Simulation summary

corundum-type Lu2S3, (0001) slab, film thickness 12.0 Å by DFT (LDA) (remark: doubtful: it includes the strain energy of another functional's geometry) => specific surface energy 0.35 J/m²
orthorhombic MgGeN2, (0 1 0) slab, film thickness 13.3 Å by PBE+D3 (remark: doubtful: it includes the strain energy of another functional's geometry) => specific surface energy 2.06 J/m²
MoReS2Te2 (space group Imm2, #44), (1 1 0) slab, film thickness 15.3 Å by PET-MAD-S 1.6 (machine-learned potential) => specific surface energy 0.57 J/m²
Co2Al5 (space group C2/m), (001) surface, 17.8 Å film by DFT (LDA) => specific surface energy 1.59 J/m²
Ti2TaW3 (space group P3m1, #156), (11-20) slab, film thickness 6.7 Å by DFT-r2SCAN => specific surface energy 2.80 J/m²
InGaN2 (space group R-3m, #166), (10-10) slab, film thickness 3.7 Å by DFT-r2SCAN (remark: doubtful: it includes the strain energy of another functional's geometry) => specific surface energy 1.77 J/m²
Mg3P2 (space group P-3m1, #164), (11-20) slab, film thickness 8.3 Å by DFT-PBEsol => specific surface energy 0.94 J/m²
SnGeS2 (space group Cm, #8), (0 1 0) slab, film thickness 7.7 Å by DFT-PBEsol => specific surface energy 0.24 J/m²
RbInTe2 (space group I4/mcm, #140), (1 0 1) slab, film thickness 5.6 Å by PET-OMAD-S (machine-learned potential) => specific surface energy 0.12 J/m²
Hg2SSe (space group P3m1, #156), (11-20) slab, film thickness 8.5 Å by PET-MAD-S 1.6 (machine-learned potential) => specific surface energy 0.17 J/m²
CaCN2 (space group R-3m, #166), (11-20) slab, film thickness 5.6 Å by MACE-MPA-0 (machine-learned potential) => specific surface energy 0.76 J/m²
scheelite-type BaWO4, (0 0 1) slab, film thickness 12.9 Å by DFT-PBE => specific surface energy 0.33 J/m²
NiAgAl2 (space group R3m), (11-20) surface, 4.3 Å film by EAM (force field) => specific surface energy 1.27 J/m²
Sn2SSe (space group R-3m, #166), (11-20) slab, film thickness 4.1 Å by optB86b-vdW (remark: doubtful: it includes the strain energy of another functional's geometry) => specific surface energy 0.30 J/m²
Hg2ZnSeTe2 (space group Imm2), (100) surface, 6.6 Å film by DFT (LDA) => specific surface energy 0.37 J/m²
ilmenite NiTiO3 (space group R-3, #148), (0001) slab, film thickness 18.4 Å by MACE-MPA-0 (machine-learned potential) => specific surface energy 1.86 J/m²
W, (1 1 1) slab, film thickness 3.6 Å by MEAM (force field) (remark: doubtful) => specific surface energy 3.85 J/m²; vs measured: W (Im-3m): mean surface energy = 2.9 J/m² (crystal-vapour)
NiTeSe (space group P3m1, #156), (11-20) slab, film thickness 9.3 Å by DFT-PBEsol => specific surface energy 0.77 J/m²
InBP2 (space group R3m, #160), (11-20) slab, film thickness 7.2 Å by PBE+D3(BJ) (remark: doubtful: it includes the strain energy of another functional's geometry) => specific surface energy 0.33 J/m²
WMoC2 (space group P-6m2, #187), (11-20) slab, film thickness 8.7 Å by DFT-r2SCAN => specific surface energy 3.76 J/m²
dhcp Al (space group P63/mmc, #194), (0001) slab, film thickness 4.7 Å by DFT (LDA) (remark: doubtful: it includes the strain energy of another functional's geometry) => specific surface energy 0.91 J/m²; vs measured: Al (Fm-3m): mean surface energy = 0.98 J/m² (solid-vapor surface)
L12 PdCu3 (space group Pm-3m), (111) surface, 8.6 Å film by DFT (LDA) (remark: doubtful: it includes the strain energy of another functional's geometry) => specific surface energy 1.91 J/m²
rutile HfO2, (1 0 0) slab, film thickness 4.8 Å by MACE-MPA-0+D3(BJ) (machine-learned potential) => specific surface energy 1.42 J/m²
Ta2NbC3 (space group P-3m1, #164), (10-10) slab, film thickness 8.2 Å by MACE-MPA-0 (machine-learned potential) => specific surface energy 2.96 J/m²
MgCdF4 (space group Cmmm), (100) surface, 7.0 Å film by PET-MAD-S 1.6 (machine-learned potential) => specific surface energy 0.67 J/m²
Hf2TiCN2 (space group Imm2, #44), (0 1 0) slab, film thickness 4.5 Å by DFT-r2SCAN => specific surface energy 1.78 J/m²
hexagonal WSi2 (space group P6222, #180), (0001) slab, film thickness 4.4 Å by MS2 (remark: doubtful: it includes the strain energy of another functional's geometry) => specific surface energy 2.42 J/m²
Al2GaAs3 (space group Imm2, #44), (0 1 0) slab, film thickness 12.2 Å by RPBE (remark: doubtful: it includes the strain energy of another functional's geometry) => specific surface energy 0.67 J/m²
Ta3Ge5Si (space group C2, #5), (0 0 1) slab, film thickness 13.4 Å by DFT-PBEsol => specific surface energy 1.99 J/m²
R-Nb2O5 (space group C2/m, #12), (1 0 0) slab, film thickness 6.4 Å by PET-OMat-S (machine-learned potential) => specific surface energy 0.62 J/m²
NaLiH4N2 (space group Fdd2, #43), (0 1 0) slab, film thickness 6.3 Å by DFT-PBEsol => specific surface energy 0.21 J/m²
LaLuO3 (space group P21/m), (010) surface, 5.6 Å film by MACE-MPA-0 (machine-learned potential) => specific surface energy 1.23 J/m²